{"compound": "RbKCuF6", "space_group": "P312", "method": "DFT-r2SCAN", "shortest Cu–F bond length [Å]": 1.83, "shortest K–F bond length [Å]": 2.59, "shortest Rb–F bond length [Å]": 2.85}
{"compound": "Fe5Co2", "space_group": "R-3m, rhombohedral", "method": "DFT-r2SCAN", "worst-axis ρ0λ [×10⁻¹⁶ Ω m²]": 13.3, "transport spin polarization [%]": 79}
{"compound": "TaNb3V8", "space_group": "P3m1, trigonal", "method": "DFT-r2SCAN", "EFG tensor eigenvalue Vzz for Ta [×10²¹ V/m²]": 5.19, "EFG asymmetry (Ta)": 0.00, "magnitude of CQ(Ta) [MHz]": 398, "highest-frequency Ta NQR line [MHz]": 85.2}
{"compound": "K2Ni2TeO6", "space_group": "C2/m", "method": "DFT-HSE06", "calculated minimum direct band gap [eV]": 4.19, "calculated band gap including spin-orbit coupling [eV]": 4.19}
{"compound": "Tl2PuTa3O12", "space_group": "R-3m, rhombohedral", "method": "DFT-r2SCAN", "magnetic moment [μB/atom]": 0.0}
{"compound": "CaCrRuP2", "space_group": "I-4m2", "method": "DFT-r2SCAN", "worst-axis ρ0λ [×10⁻¹⁶ Ω m²]": 22.4, "transport spin polarization [%]": 33}
{"compound": "LaCeCu2Ge2", "space_group": "P-3m1, trigonal", "method": "DFT-r2SCAN", "interband part of Im ε(ω) at a photon energy of 0.5 eV": 8.4, "interband part of Im ε(ω) at a photon energy of 0.75 eV": 12, "interband part of Im ε(ω) at a photon energy of 1 eV": 31, "interband part of Im ε(ω) at a photon energy of 1.25 eV": 32, "interband part of Im ε(ω) at a photon energy of 1.5 eV": 23, "interband part of Im ε(ω) at a photon energy of 2 eV": 15}
{"compound": "La4RuRh", "space_group": "C2/c, monoclinic", "method": "DFT-r2SCAN", "reflectance trough wavelength [nm]": 450, "dip reflectivity R_dip [%]": 48}
{"compound": "La8RuIrPd2", "space_group": "P2/m, monoclinic", "system": "Ir-193 Mossbauer data", "method": "DFT-r2SCAN", "δ(Ir) relative to metallic Ir [mm/s]": 3.47}
{"compound": "HfPd3Pt4", "space_group": "Immm, orthorhombic", "method": "DFT-r2SCAN", "mean Bader charge on hafnium atoms [e]": 1.94, "mean Bader charge on palladium atoms [e]": -0.23, "mean Bader charge on platinum atoms [e]": -0.31}
{"compound": "Th6Mn23-type Yb6Fe23", "method": "DFT-r2SCAN", "interband part of Im ε(ω) at a photon energy of 3 eV": 15, "interband part of Im ε(ω) at a photon energy of 5 eV": 5.3}
{"compound": "La3P2S", "space_group": "P-3m1", "method": "r2SCAN+rVV10", "mean Bader charge on lanthanum atoms [e]": 1.68, "mean Bader charge on phosphorus atoms [e]": -1.78, "mean Bader charge on sulfur atoms [e]": -1.46}
{"compound": "YAlTe2", "space_group": "Pm, monoclinic", "method": "r2SCAN+rVV10", "average QTAIM atomic volume of Y [Å³]": 16.4, "average QTAIM atomic volume of Al [Å³]": 15.2, "average QTAIM atomic volume of Te [Å³]": 37.1}
{"compound": "CaMn4Ga8", "space_group": "I4/mmm, tetragonal", "method": "DFT-r2SCAN", "magnitude of CQ(Mn) [MHz]": 38.7, "highest-frequency Mn NQR line [MHz]": 11.3}
{"compound": "La6Ge2BiSe3", "space_group": "C2/m, monoclinic", "method": "r2SCAN+rVV10", "interband ε2 averaged over 800–2500 nm": 6.0}
{"compound": "C10H8CdClN3O2", "space_group": "P-1, triclinic", "method": "r2SCAN+rVV10", "electron effective mass for density of states calculations [m0]": 3.5, "NC (300 K) [cm^-3]": 1.7e+20, "E_CB2 − E_CB1 [eV]": 0.34, "effective mass (holes) [m0]": 3.3, "hole density-of-states effective mass [m0]": 3.3, "effective density of states in the valence band at room temperature [cm^-3]": 1.5e+20}
{"compound": "CsSc(CO3)2", "space_group": "C2/c", "method": "DFT-HSE06", "calculated minimum direct band gap [eV]": 5.76, "calculated band gap including spin-orbit coupling [eV]": 5.47}
{"compound": "Fr2TaPo3O12", "space_group": "R-3m, rhombohedral", "method": "DFT-r2SCAN", "L* value": 47, "CIE 1976 a* coordinate": -1, "CIE b*": -5, "chroma in the CIE L*a*b* colour space": 5}
{"compound": "NH4Sn(SO4)F", "space_group": "P21/c, monoclinic", "method": "r2SCAN+rVV10", "C44 [GPa]": 8.1, "C55 [GPa]": 14.9, "C66 [GPa]": 18.0, "C15 [GPa]": -3.0, "C25 [GPa]": -5.6, "C35 [GPa]": -4.6}
{"compound": "Ta2VIr", "space_group": "P42/mmc", "method": "DFT-r2SCAN", "absorption cross section per unit volume of a small sphere in water from 400 to 700 nm [μm²/μm³]": 9.6, "absorption cross section per unit volume of a small sphere in water from 700 to 1350 nm [μm²/μm³]": 3.1}
{"compound": "CaLaAuGa", "space_group": "F-43m, cubic", "method": "DFT-r2SCAN", "N_3d(EF) of Ca in states/(eV·Ca atom)": 0.34, "N_5d(EF) of La in states/(eV·La atom)": 0.72, "N_4f(EF) of La in states/(eV·La atom)": 0.12, "N_5d(EF) of Au in states/(eV·Au atom)": 0.14, "N_4s(EF) of Ga in states/(eV·Ga atom)": 0.030, "N_4p(EF) of Ga in states/(eV·Ga atom)": 1.10}
{"compound": "TlCoCl4", "space_group": "P-1, triclinic", "method": "r2SCAN+U+rVV10 shifted to the HSE06 gap", "index of refraction at 589 nm along a principal axis tilted 35° from a": 2.27, "refractive index at 27° from [001] at a wavelength of 589 nm": 2.35, "refractive index for 589 nm light polarised at an angle of 21° to the b-axis": 2.66}
{"compound": "Y5CoBi2", "space_group": "Pnma, orthorhombic", "method": "r2SCAN+rVV10", "shortest Y–Co bond length [Å]": 2.66, "shortest Y–Bi bond length [Å]": 3.17}
{"compound": "Ca2Ga2O5", "space_group": "Ima2, orthorhombic", "method": "DFT-r2SCAN", "Pugh's ductility index (B/G)": 2.11, "longitudinal elastic wave velocity (vl) [km/s]": 7.19, "speed of sound (transverse waves) [km/s]": 3.88, "vm [km/s]": 4.33, "θ_Debye [K]": 561, "κL,min [W/mK]": 1.6}
{"compound": "K6AmO6", "space_group": "R-3, rhombohedral", "method": "DFT-r2SCAN", "me* in the ab plane [m0]": 24, "effective mass of electrons along the crystallographic c axis [m0]": 43}
{"compound": "YZr3F15", "space_group": "P-1, triclinic", "method": "r2SCAN shifted to the HSE06 gap", "refractive index at 39° from [001] at a wavelength of 589 nm": 1.55, "refractive index for 589 nm light polarised at an angle of 24° to the b-axis": 1.56, "refractive index at 60° from [001] at a wavelength of 589 nm": 1.57}
{"compound": "HfPd2Ga2", "space_group": "Pmmn, orthorhombic", "method": "DFT-r2SCAN", "interband part of Im ε(ω) at a photon energy of 3 eV": 12, "interband part of Im ε(ω) at a photon energy of 5 eV": 11}
{"compound": "Co14NiPd", "space_group": "Amm2, orthorhombic", "method": "DFT-r2SCAN", "magnetic moment [μB/atom]": 1.6}
{"compound": "ZrTeS", "space_group": "P63mc, hexagonal", "method": "r2SCAN+rVV10", "EFG tensor eigenvalue Vzz for S [×10²¹ V/m²]": 0.65, "EFG asymmetry (S)": 0.01, "magnitude of CQ(S) [MHz]": 1.09, "highest-frequency S NQR line [MHz]": 0.544}
{"compound": "CaTeO4", "space_group": "P2/c", "method": "DFT-r2SCAN", "energy separation between the two highest valence bands [eV]": 0.02}
{"compound": "Na2NpTaN4", "space_group": "P2/m, monoclinic", "method": "DFT-r2SCAN", "shortest Ta–N bond length [Å]": 2.07, "shortest Np–N bond length [Å]": 2.19, "shortest Na–N bond length [Å]": 2.54}
{"compound": "half-Heusler TiRhSb", "method": "r2SCAN + SOC", "spin-orbit split-off energy [eV]": 0.13, "valence-band spin splitting Δv [meV]": 0.00, "SOC-induced conduction-band spin splitting [meV]": 0.00}